cubic AlAsO4 (space group #227) / TASK / electron effective mass m* 0.41 m_0
monoclinic LiNa2Se3 (space group #8) / AK13 (remark: doubtful) / electron effective mass m* 1.41 m_0